Computed values

Within r2SCAN molecular dynamics, the recoil ejection of Cu from the surface of surface obtained by adding 9.1 F atoms per nm² to bare Cu(111) (θ = 0° kick along the outward normal to Cu, 5.908 eV, anchored by 9 Cu-Cu and 2 Cu-F bonds, 1.33 Å below the highest atom, 0.66 nm² cell, 0 K, single trajectory) (remark: may be off, as the trajectory didn't conserve energy well) is found to have a net potential-energy increase ΔEp after 112.27 fs of 3.92 eV, a net potential-energy increase ΔEp after 135.15 fs of 4.60 eV and a net potential-energy increase ΔEp after 167.84 fs of 4.97 eV.
Within r2SCAN molecular dynamics, the recoil ejection of HfCl from the surface of (-111) facet of monoclinic HfO2, bare before replacement of O by 2 Cl at 1.5 nm⁻² (outward-normal kick to the whole HfCl group incl. shared ligands, 6 Hf-O, 1 Hf-Cl and 1 Cl-Hf bonds to the surface, Hf 2.49 Å below the highest atom, 1.31 nm² cell, 0 K, one trajectory, 24.13 eV recoil) is found to have a net potential-energy increase ΔEp after 12.79 fs of 2.00 eV, a net potential-energy increase ΔEp after 23.01 fs of 3.72 eV, a net potential-energy increase ΔEp after 35.84 fs of 5.31 eV, a net potential-energy increase ΔEp after 49.49 fs of 6.97 eV, a net potential-energy increase ΔEp after 64.42 fs of 7.89 eV and a net potential-energy increase ΔEp after 79.08 fs of 8.77 eV.
One impact of a neutral 5 eV Cl atom on β-Si3N4(0001), bare and reconstructed (incidence ⊥ surface, N 1.78 Å off the incident axis at depth 0.8 Å, Si 0.46 Å off it at depth 1.9 Å, slab T = 0 K, depth from the top host atom (+ below, − above)) was studied in r2SCAN molecular dynamics (remark: the total energy wasn't well conserved; one trajectory, not a mean), where its net potential-energy increase ΔEp after 1.3 fs equals -0.36 eV, its net potential-energy increase ΔEp after 12.9 fs equals -0.64 eV, its net potential-energy increase ΔEp after 24.1 fs equals -0.87 eV, its net potential-energy increase ΔEp after 35.8 fs equals 0.36 eV, its net potential-energy increase ΔEp after 47.1 fs equals 2.94 eV and its net potential-energy increase ΔEp after 61.1 fs equals 2.06 eV.
Within r2SCAN molecular dynamics, the recoil ejection of O from the surface of bare bixbyite Y2O3(111) (PKA: outermost O, 3 O-Y bonds to the surface, recoil energy 12.43 eV at polar angle 25° from the outward normal, random unblocked azimuth, 1.94 nm² cell, 0 K, single MD trajectory) is found to have a net potential-energy increase ΔEp after 52.48 fs of 8.25 eV and a net potential-energy increase ΔEp after 64.73 fs of 8.51 eV.
Within r2SCAN molecular dynamics, the recoil ejection of WH from the surface of initially bare W(110), then modified (added H: 7.1 per nm²) (kick along the outward normal to the group WH as a whole with ligands that it shared with its neighbours, which has 10 W-W, 2 W-H and 2 H-W bonds to the surface and whose W lies 1.07 Å below the highest atom, 0.85 nm² cell at 0 K, one trajectory after a recoil of 11.43 eV) is found to have a net potential-energy increase ΔEp after 167.08 fs of 9.87 eV, a net potential-energy increase ΔEp after 215.22 fs of 9.93 eV and a net potential-energy increase ΔEp after 267.94 fs of 10.06 eV.
Within r2SCAN molecular dynamics, the recoil ejection of Ge from the surface of fluorinated rutile GeO2(110), with 5.6 terminal F and 5.6 bridging F per nm² (kick along the outward normal to the Ge atom, which has 4 Ge-O and 2 Ge-F bonds to the surface and lies 1.96 Å below the highest atom, 1.07 nm² cell at 0 K, one trajectory after a recoil of 17.16 eV) is found to have a net potential-energy increase ΔEp after 8.17 fs of 2.88 eV, a net potential-energy increase ΔEp after 18.05 fs of 4.85 eV, a net potential-energy increase ΔEp after 30.18 fs of 7.12 eV, a net potential-energy increase ΔEp after 42.24 fs of 9.74 eV, a net potential-energy increase ΔEp after 58.76 fs of 11.85 eV and a net potential-energy increase ΔEp after 76.75 fs of 11.86 eV.
The recoil ejection of H from the surface of H-covered Si(110) (one H on each first-layer Si) after incorporating 3.2 HF units per nm² of surface (single recoil event of 4.369 eV, H knocked outward at 0° to the surface normal, starting 0.03 Å below the highest atom, 1 H-Si bond to the substrate, 1.25 nm² supercell at 0 K) was studied in r2SCAN molecular dynamics, where its net potential-energy increase ΔEp after 1.92 fs equals 0.82 eV, its net potential-energy increase ΔEp after 4.2 fs equals 2.17 eV, its net potential-energy increase ΔEp after 7.23 fs equals 3.14 eV, its net potential-energy increase ΔEp after 11.25 fs equals 3.56 eV and its net potential-energy increase ΔEp after 18.03 fs equals 3.83 eV.
Within r2SCAN molecular dynamics, the recoil ejection of GeH from the surface of (2×1) Ge(100) dimer surface with OH–dimer–H units, OH consistently on the same side of the row (8.223 eV of recoil energy imparted along the outward normal to the entire GeH moiety, attached via 3 Ge–Ge bonds with its Ge lying 2.12 Å beneath the topmost atom, 1.28 nm² simulation cell, 0 K, single run) is found to have a net potential-energy increase ΔEp after 11.8 fs of 0.89 eV, a net potential-energy increase ΔEp after 23.8 fs of 2.60 eV, a net potential-energy increase ΔEp after 38.8 fs of 4.21 eV, a net potential-energy increase ΔEp after 55.3 fs of 4.89 eV, a net potential-energy increase ΔEp after 75.67 fs of 4.84 eV and a net potential-energy increase ΔEp after 98.26 fs of 5.42 eV.
Within r2SCAN molecular dynamics, the recoil ejection of Ru from the surface of initially bare Ru(0001), then modified (added O: 7.9 per nm²) (kick along the outward normal to the Ru atom, which has 9 Ru-Ru and 2 Ru-O bonds to the surface and lies 1.16 Å below the highest atom, 0.76 nm² cell at 0 K, one trajectory after a recoil of 11.2 eV) is found to have a net potential-energy increase ΔEp after 13.16 fs of 1.82 eV, a net potential-energy increase ΔEp after 24.64 fs of 2.81 eV, a net potential-energy increase ΔEp after 39.64 fs of 4.64 eV, a net potential-energy increase ΔEp after 53.09 fs of 5.21 eV, a net potential-energy increase ΔEp after 70.82 fs of 5.72 eV and a net potential-energy increase ΔEp after 91.82 fs of 7.70 eV.
The recoil ejection of AlBr from the surface of initially bare Al(110), then modified (added Br: 2.2 per nm²) (kick along the outward normal to the group AlBr as a whole, which has 7 Al-Al bonds to the surface and whose Al lies 2.31 Å below the highest atom, 0.90 nm² cell at 0 K, one trajectory after a recoil of 2.786 eV) was studied in r2SCAN molecular dynamics, where its net potential-energy increase ΔEp after 23.44 fs equals 0.33 eV, its net potential-energy increase ΔEp after 50.71 fs equals 0.95 eV, its net potential-energy increase ΔEp after 81.88 fs equals 1.53 eV, its net potential-energy increase ΔEp after 120.84 fs equals 1.96 eV, its net potential-energy increase ΔEp after 167.59 fs equals 2.26 eV and its net potential-energy increase ΔEp after 233.82 fs equals 2.32 eV.
Within r2SCAN molecular dynamics, one impact of a neutral 50 eV Ar atom on α-cristobalite SiO2(101) with 4.9 F per nm² (incident along the normal, aimed at a point 0.1 Å from the highest Si atom, on a line that passes 0.72 Å from F 1.3 Å above the top and 0.10 Å from Si 0.1 Å below the top, slab at 0 K, depths below the host's highest atom, negative above it) (remark: one trajectory, not a mean) is found to have a net potential-energy increase ΔEp after 209.9 fs of 20.07 eV.
One impact of a neutral 5 eV Cl atom on adsorbate-free amorphous InGaZnO4 (normal incidence, aimed 0.1 Å from the highest In atom, on a line passing 1.69 Å from O at the top and 0.10 Å from In 1.2 Å below the top, slab at 0 K, depth measured below the host's highest atom, negative above it) was studied in r2SCAN molecular dynamics (remark: one trajectory, not a mean; a learned potential made the glass), where its net potential-energy increase ΔEp after 91.3 fs equals 2.65 eV, its net potential-energy increase ΔEp after 130.3 fs equals 3.34 eV, its net potential-energy increase ΔEp after 171.7 fs equals 2.33 eV and its net potential-energy increase ΔEp after 212.1 fs equals 3.30 eV.
Within r2SCAN molecular dynamics, one impact of a neutral 25 eV H atom on monolayer of WS2 (incident along the normal, on a line that passes 0.49 Å from S at the top and 1.42 Å from W 1.6 Å below the top, slab at 0 K, depths below the host's highest atom, negative above it) (remark: the pseudopotentials make the closest collision's repulsion too low; one trajectory, not a mean) is found to have a net potential-energy increase ΔEp after 0.1 fs of -0.03 eV, a net potential-energy increase ΔEp after 1 fs of -0.04 eV, a net potential-energy increase ΔEp after 2 fs of -0.04 eV, a net potential-energy increase ΔEp after 2.9 fs of 0.64 eV, a net potential-energy increase ΔEp after 4.1 fs of 12.33 eV and a net potential-energy increase ΔEp after 5.2 fs of 0.71 eV.
Within r2SCAN molecular dynamics, the recoil ejection of AlF from the surface of reconstructed OH-terminated amorphous Al2O3 surface after OH-to-F exchange at 5.4 nm⁻² (one trajectory at 0 K in a 1.11 nm² cell, AlF recoiling as a unit along the outward normal with 12.31 eV, having 2 Al-O and 2 Al-F bonds to the surface and its Al 1.39 Å under the highest atom) (remark: a learned potential made the glass) is found to have a net potential-energy increase ΔEp after 103.99 fs of 6.89 eV and a net potential-energy increase ΔEp after 139.99 fs of 7.14 eV.
The recoil ejection of O from the surface of bare monoclinic ZrO2(-111) (kick 25° from the outward normal at a random open azimuth to the O atom, which has 2 O-Zr bonds to the surface and is outermost, 1.33 nm² cell at 0 K, one trajectory after a recoil of 13.18 eV) was studied in r2SCAN molecular dynamics, where its net potential-energy increase ΔEp after 58.09 fs equals 9.15 eV.
Within r2SCAN molecular dynamics, one impact of a neutral 50 eV Ar atom on monolayer graphene in vacuum (55° off normal, 0 K slab, initial line of flight 1.92 and 1.27 Å from two C atoms of the top layer, depth z positive into the slab from the outermost host atom) (remark: one trajectory, not a mean) is found to have a net potential-energy increase ΔEp after 126 fs of 11.38 eV.
One impact of a neutral 50 eV Ar atom on pristine Mo(110) (launched straight down at a 0 K slab, toward a spot 0.1 Å from the middle of the widest space between top atoms, on a line 1.56 Å from one top Mo and 1.72 Å from a second, depths counted down from the highest host atom, negative values lying above it) was studied in r2SCAN molecular dynamics (remark: one trajectory, not a mean), where its net potential-energy increase ΔEp after 209 fs equals 25.10 eV, its net potential-energy increase ΔEp after 249.9 fs equals 24.40 eV and its net potential-energy increase ΔEp after 549.7 fs equals 16.02 eV.
Within r2SCAN molecular dynamics, the recoil ejection of NH3 from the surface of pristine TiN(100) after an uptake of 8.4 H atoms nm⁻² (single trajectory, recoil energy 1.492 eV, whole NH3 group kicked along the outward surface normal, 1 N–Ti bond to the surface, group's N atom 0.65 Å below the topmost atom, 0.71 nm² cell, 0 K) (remark: may be off, as the trajectory didn't conserve energy well) is found to have a net potential-energy increase ΔEp after 13.3 fs of 0.43 eV, a net potential-energy increase ΔEp after 29.8 fs of 0.89 eV, a net potential-energy increase ΔEp after 52.3 fs of 1.15 eV, a net potential-energy increase ΔEp after 79.3 fs of 1.24 eV and a net potential-energy increase ΔEp after 112.3 fs of 1.32 eV.
The recoil ejection of Si(OH) from the surface of Si0.5Ge0.5(100) with OH bound to the Si and H bound to the Ge of every dimer, alternately on either side of the row (1.22 nm² cell, 0 K, one simulation of a 7.605 eV kick along the outward normal to the whole Si(OH) unit, which is anchored by 3 Si-Ge bonds and whose Si sits 2.10 Å below the top atom) was studied in r2SCAN molecular dynamics, where its net potential-energy increase ΔEp after 105.96 fs equals 5.59 eV and its net potential-energy increase ΔEp after 131.4 fs equals 5.95 eV.